Calculated properties

a Pt5In(010) slab (space group Cmmm, #65) (slab thickness = 11.9 Å) was studied in HSE06 (remark: doubtful: it includes the strain energy of another functional's geometry), where its surface formation energy equals 1.9 J/m2.